Computed values

formula  space group  functional  result
half-Heusler LiAlSn  -  r²SCAN  minimum Al–Sn interatomic distance 2.77 Å; minimum Li–Al interatomic distance 2.77 Å
SrPt₄Si₄  I4/m  r²SCAN  minimum Pt–Si interatomic distance 2.42 Å; minimum Sr–Pt interatomic distance 3.20 Å